Task: estimate the PET-OMat-S (machine-learned potential) result for Cu$_3$Te$_6$BrCl$_2$ (P1).
Answer: energy of formation -0.26 eV/atom

Q: What does DFT (PBEsol) give for ordered BeSnP$_{1.5}$Sb$_{0.5}$ (C2)?
A: The energy of formation is -0.14 eV/atom.

Task: estimate the DFT (LDA) result for Ga$_4$NiPt$_2$Y (R-3m) (remark: doubtful: it includes the strain energy of another functional's geometry).
Answer: energy of formation -0.64 eV/atom

Task: estimate the rSCAN result for ordered PbSnSe$_{0.25}$Te$_{1.75}$ (R3m) (remark: doubtful: it includes the strain energy of another functional's geometry).
Answer: energy of formation -0.40 eV/atom

Q: What does PET-OMAD-S (machine-learned potential) give for ordered Sn$_{0.4}$Ge$_{0.6}$Se$_{0.4}$Te$_{0.6}$ (Imm2)?
A: The energy of formation is -0.21 eV/atom.

Q: What does DFT (r2SCAN) give for ZnPb4S2Se3 (I-4m2)?
A: The energy of formation is -0.48 eV/atom.

Task: estimate the r²SCAN+D3(BJ) result for Ag2ZrCl6 (R-3).
Answer: energy of formation -1.47 eV/atom

Task: estimate the DFT (LDA) result for ordered Cd$_{0.4}$Hg$_{0.6}$Se (I-4m2) (remark: doubtful: it includes the strain energy of another functional's geometry).
Answer: energy of formation -0.32 eV/atom